Computed values

| Compound | Space group | System | Functional | Remark | Result |
|---|---|---|---|---|---|
| monoclinic HfO$_{2}$ | - | Li-Ti pair (Li$_{i}$–Ti$_{Hf}$), charge -1, spin 1, about C1 symmetry, nucleus: O with 2 Hf at 2.00 to 2.02 Å and 1 Ti at 2.09 Å, 2.09 Å from the atom with the most spin | HSE06 hybrid DFT | - | ¹⁷O A-tensor eigenvalue of smallest magnitude 0.03 MHz; principal component of A(¹⁷O) with the second-largest magnitude 1.97 MHz; largest-magnitude principal value of the ¹⁷O hyperfine tensor 2.60 MHz; core-polarization contribution to the ¹⁷O isotropic hyperfine coupling constant -0.19 MHz |
| pre-reaction complex of the gas-phase ligand exchange GaH$_{2}$F + BH$_{3}$ → GaH$_{3}$ + BH$_{2}$F | - | S = 0 | ωB97X-D3(BJ) | - | entropy with respect to the infinitely separated reactants (298 K, 1 bar) -137.4 J/(mol K); length of the additional Ga-B bond between the two reactants 2.16 Å; MBO of the extra Ga–B bond between the two reactants 0.37; length of the additional H-B bond between the two reactants 1.29 Å; MBO of the extra H–B bond between the two reactants 0.51; overall charge on the first reactant's atoms by Hirshfeld (stockholder) partitioning 0.17 e |
| surface reaction SiH$_{3}$Cl_ad → SiH$_{2}$Cl_ad + H_ad on Si-terminated MoSi$_{2}$(112) (tetragonal phase) in the presence of 6.5 coadsorbed Br per nm² | - | simulation cell of 1.24 nm² in the surface plane | harmonic transition-state theory on RPBE//rev-vdW-DF2 | the surface itself rearranges; the layer rearranges into a higher form than its reference, and a lower one may exist; the layer has a lower arrangement that the search missed; the barrier may be too high, as the path starts above the reactants' lowest state | lg(k$_{rev}$/s⁻¹) at 300 °C, site-normalised, unit coverages 4.2 |
| surface reaction CH$_{3}$CH$_{2}$OH_ads → CH$_{3}$CHOH_ads + H_ads on Rh(111) with 9.9 × 10¹⁴ cm⁻² of preadsorbed F | - | simulation cell of 1.01 nm² in the surface plane | rev-vdW-DF2 | not checked against measurements; includes a transfer of charge that depends on the cell, and is probably overstated | ΔE of reaction with adsorbates at infinite separation -0.29 eV |
| amorphous Ga-Zn oxide (Ga:Zn = 1:1) | - | O atom (neighbours Zn at 1.98 Å (which has 4 O), Zn at 1.98 Å (4 O), Zn at 2.01 Å (4 O), Zn at 2.03 Å (4 O); 2.69 Å from the defect) at an O vacancy (charge +2; the missing O was bonded to 1 Ga and 2 Zn; nearest metals Zn at 1.9 Å, Ga at 2.4 Å, Zn at 2.4 Å, Ga at 2.7 Å and Zn at 2.8 Å), 1 eV broadening, energy scale calibrated to ZnO's measured peak | r²SCAN with half a core hole | such values missed their lab check; a learned potential made the glass | leading-edge position of the O K-edge XAS at σ$_{abs}$ = 0.25 Mb 532.01 eV; intensity-weighted mean energy of the O K-edge absorption (528–548 eV) 538.74 eV; energy position of peak 1 of 3 in the O K-edge X-ray absorption near-edge structure 535.1 eV; energy of the 2nd of 3 maxima in the oxygen K-edge X-ray absorption spectrum 538.8 eV; energy position of peak 3 of 3 in the O K-edge absorption spectrum 543.5 eV |
| 4H-CSi | P6$_{3}$mc | Ru on the Si site, 4H polytype, charge +1, spin 1/2, on the hexagonal site of Si, about C1 symmetry, nucleus: Ru with 4 C at 1.95 to 1.97 Å, part of the defect and with the most spin | HSE06 hybrid DFT | sensitive to the k-mesh | net spin within the atom's Voronoi cell 0.726 electrons; atomic s spin population ρ$_{s}$ (PAW sphere) 0.005 electrons; l = 1 component of the spin population in the atom's PAW sphere -0.005 electrons; d-projected spin magnetization within the atom's PAW sphere 0.697 electrons; f-orbital spin population in the atom's PAW sphere -0.001 electrons |
| amorphous InGaZnO$_{4}$ surface at a coverage of 6.9 OH per nm² | - | N atom (in C7H12NOZr; bonded to 2 C and Zr, and to Ga of the surface) of the adsorbed product of the step O-Zr(C5H5)(NMe2)2* + H2O → O-Zr(C5H5)(NMe2)(OH)* + HNMe2 (earlier: ZrCp(NMe2)3 binds at O-H and loses NMe2 as HNMe2), θ = 0.86 nm⁻² | PBEsol ΔSCF on r²SCAN+rVV10 geometries | its lab check passed, but had no case like this; one small patch, and a learned potential made the glass; the surface is metastable, as it has a lower form; the product may have lower forms | N 1s BE (vs. E$_{vac}$ of the adsorbate-free surface, one-point calibration to experiment) 403.48 eV |
| the reaction H2O* → OH* + H* on Ru(0001) precovered with 9.8 CO per nm² | - | 1.02 nm² cell | rev-vdW-DF2 | this method missed its lab check on clean surfaces' barriers | activation energy (E$_{a}$) relative to the adsorbed reactant state 1.36 eV; reverse reaction barrier with respect to separately adsorbed products 1.32 eV; ΔE$_{a}$,app (covered − clean), with gas-phase reference states 0.08 eV |
| cation–anion codoped Pca2₁ ZrO$_{2}$ (Al on 3.12% of cation sites, H on 1.56% of anion sites) | - | zero pressure, one Zr$_{31}$AlO$_{63}$H SQS | r²SCAN+rVV10 | - | H effective coordination number 2.9; mean interatomic distance from H to its bonded neighbors 2.063 Å |
| zinc-blende Si$_{0.5}$Ge$_{0.5}$ | - | H-Ga pair (H$_{i}$–Ga$_{Si}$), an ordered alloy, charge -1, spin 1/2, about Cs symmetry, nucleus: Ge with 1 H at 1.72 Å, 2 Si at 2.36 Å and 1 Ga at 2.40 Å, 3.29 Å from the atom with the most spin | HSE06 hybrid DFT | this charge is never the stable one; probably depends on the cell's size; the isotropic part lacks core polarization | principal HFCC A(⁷³Ge), smallest in magnitude -19.7 MHz; ⁷³Ge principal hyperfine coupling constant of intermediate magnitude -19.8 MHz; largest-magnitude principal value of the ⁷³Ge hyperfine tensor -46.4 MHz |
| TiI on the Al(CH$_{3}$)-modified Al$_{3}$Ti(110) slab (aluminum termination, initial Al(CH$_{3}$) surface density 5.7 per nm²) | - | simulation cell of 1.4 nm² in the surface plane | r²SCAN+rVV10//rev-vdW-DF2 | the same calculation in rev-vdW-DF2 missed its lab check on clean surfaces; the layer rearranges into a lower form than its reference; the search may have missed a lower arrangement of the layer | formation energy w.r.t. Ti(s) + HI(g) + H$_{2}$(g) -2.22 eV; E$_{ads}$ − E$_{ads}$(clean surface), positive if weaker -0.28 eV |
| one F atom on unsupported pristine monolayer MoS$_{2}$ in the 1H phase | - | - | RPBE-D3(0) on r²SCAN+rVV10 geometries | barely checked against measurements | binding energy at the most stable site (relative to the free atom, positive if bound) 1.44 eV; deepest-site energy with respect to half a F$_{2}$ molecule -0.46 eV |
| reaction Cu(hfac)(vtms)* → Cu(CF3C(O)CC(CF3)O)(vtms)* + H* on Al/Cu-terminated θ-CuAl2(101) | - | hfac: hexafluoroacetylacetonate, vtms: vinyltrimethylsilane, SiC5H12 | harmonic transition-state theory on RPBE//rev-vdW-DF2 | a much lower path may exist | log10 k$_{f}$(200 °C) in s⁻¹ -2.1; log10 k$_{f}$(300 °C) in s⁻¹ 0.6; log10 k$_{f}$(400 °C) in s⁻¹ 2.5; base-10 logarithm of the reactive sticking coefficient at 300 °C -16.3 |
| A-type La$_{2}$O$_{3}$ | - | Y-Y pair (Y$_{La}$–Y$_{La}$), charge +1, spin 1/2, about Cs symmetry, nucleus: La with 7 O at 2.36 to 2.69 Å, 2.64 Å from the atom with the most spin | HSE06 hybrid DFT | the isotropic part lacks core polarization | eigenvalue of the ¹³⁹La hyperfine interaction tensor with the smallest absolute value -13.5 MHz; intermediate-magnitude principal value of the HFC tensor A(¹³⁹La) -14.2 MHz; largest-magnitude principal value of the ¹³⁹La hyperfine tensor -17.3 MHz |
| InP | - | antisite P on the In sublattice, charge 0, C3v symmetry, local vibrational mode: the 6th highest of 6, in a phonon gap | r2SCAN meta-GGA | - | kinetic energy distribution (KED) fraction for the P atom in the defect 0.75; maximum single-atom fractional contribution to the kinetic energy of the mode among the 3 phosphorus atoms 2.26 Å from the defect's phosphorus atom 0.04; fraction of the mode's kinetic energy on one P atom 2.26 Å from the defect P (2nd largest among 3 such atoms) 0.04; mode kinetic energy fraction on the 3rd largest contributor of the 3 P neighbours 2.26 Å from the defect's P 0.03; vibration angle of the defect's P atom from a ⟨111⟩ direction 1 ° |
| corundum (Al$_{2}$O$_{3}$) | - | H-Ca pair (H$_{i}$–Ca$_{Al}$), charge -1, spin 1/2, about C1 symmetry, nucleus: O with 4 Al at 1.86 to 2.01 Å and 1 H at 2.01 Å, 2.01 Å from the atom with the most spin | HSE06 hybrid DFT | this charge is never the stable one | ¹⁷O A-tensor eigenvalue of smallest magnitude -32.8 MHz; principal component of A(¹⁷O) with the second-largest magnitude -32.9 MHz; largest-magnitude principal value of the ¹⁷O hyperfine tensor -62.8 MHz; core-polarization contribution to the ¹⁷O isotropic hyperfine coupling constant 7.39 MHz |
| amorphous In-Zn oxide (In:Zn = 1:3) | - | Zn atom (neighbours O at 1.95, 2.00, 2.14 and 2.19 Å; H at 1.65 Å; nearest metal Zn at 2.79 Å; 1.65 Å from the defect) at interstitial H (charge -1; as H on metal; nearest metals Zn at 1.7 Å, Zn at 1.8 Å, Zn at 2.4 Å, Zn at 3.0 Å and Zn at 3.3 Å) | HSE06 ΔSCF on r²SCAN geometries | not checked against measurements; a learned potential made the glass; it may ionize in a larger cell; usually not the lowest form at this charge; without the cell's charged background, about 0.2 eV higher per unit of positive charge | XPS chemical shift ΔE$_{b}$ of the Zn 2p level relative to its mean in the defect-free film -0.79 eV |
| HfSiO4 | I41/amd | Br on O's site | HSE06 hybrid DFT | - | r$_{min}$(Br–Si), charge state q = +1 2.16 Å; off-center displacement of Br (charge state +1) 0.41 Å; r$_{min}$(Br–Hf), charge state q = -1 2.44 Å; off-center displacement of Br (charge state -1) 0.31 Å |
| Ge(100)-2×1 surface saturated with H–Ge–Ge–OH dimers, all oriented the same way within a row | - | In atom (in C2H6In; bonded to 2 C, and to 2 O of the surface) of the adsorbed product of the step O-H* + InMe3 → O-InMe2* + CH4, θ = 0.78 nm⁻² | r²SCAN ΔSCF on r²SCAN+rVV10 geometries | not checked against measurements; the product may have lower forms | BE(In 3d5/2) − BE(In 3d5/2, In bonded to 3 C in gaseous InMe3) -1.30 eV; initial-state In 3d5/2 binding-energy shift with respect to In bonded to 3 C in the gas-phase InMe3 molecule 0.15 eV; screening part of the In 3d5/2 shift with respect to In bonded to 3 C in gaseous trimethylindium -1.45 eV |
| elementary step SiH$_{3}$Cl* → SiH$_{2}$Cl* + H* on the Si termination of TaSi$_{2}$(10$\bar{1}$2) at 7.9 nm⁻² Br precoverage | - | simulation cell of 1.53 nm² in the surface plane | optB88-vdW//rev-vdW-DF2 | not checked against measurements; the surface itself rearranges; an adsorbed state may be short-lived; the layer rearranges into a higher form than its reference, and a lower one may exist; the layer has a lower arrangement that the search missed; may include a further rebuilding of the surface | ΔE of reaction with adsorbates at infinite separation 0.26 eV |
| amorphous In-Ga-O with In:Ga = 1:5 | - | O atom (bonded to 1 In and 2 Ga; 3.10 Å from the defect) at interstitial H (charge -1; as a hydroxyl; nearest metals Ga at 2.2 Å, Ga at 2.4 Å, In at 2.7 Å, In at 3.0 Å and Ga at 3.2 Å) | r2SCAN meta-GGA | such values missed their lab check; a learned potential made the glass; metals trap two of the electrons, and in HSE06 such forms are almost never as stable as charge +1; includes a lasting rearrangement of the glass | ¹⁷O quadrupole coupling C_Q (eQV_zz/h) 5.90 MHz; EFG asymmetry parameter η 0.14 |
| unmodified titanium (0001) | - | ordered monolayer of the thiol C12H26S (R-SH → RS* + ½ H2, R = dodecyl), packing density 4.49 molecules/nm², 1 per supercell | rev-vdW-DF2 | r2SCAN+rVV10's magnetism here may be an artefact; without spin, though the layer may be magnetic | number of gauche defects in the tails 0 per cell; average number of bonds formed with the substrate 3 per molecule; mean d(S_mol–Ti_surf) 2.42 Å |
| W(110) (clean surface) | - | surface W atom (bonded to 10 W, and to Cl of the adsorbate; level with the adsorbate-free surface's top heavy atom; one of 7 alike) beside reacted WCl6 (split into Cl4W (on W) and 2 × Cl (on W)), θ = 0.88 nm⁻² | r²SCAN on r²SCAN+rVV10 geometries | other products may be lower | Bader effective charge of tungsten in the ground state 0.18 e; W Bader charge (core-hole state, incl. hole charge) -0.38 e; range of initial-state W 4f7/2 core-level shifts among like atoms (max − min) 0.16 eV |
| protolysis reaction RhH(CO)$_{4}$(g) + CH$_{3}$C(O)OH(g) → Rh(CH$_{3}$C(O)O)(CO)$_{4}$(g) + H$_{2}$(g) | - | - | ωB97X-D3(BJ) | - | reaction entropy ΔS$_{r}$ (298 K, 1 bar) -45.4 J/(mol K); ZPE correction to ΔH$_{rxn}$ -21.5 kJ mol⁻¹ |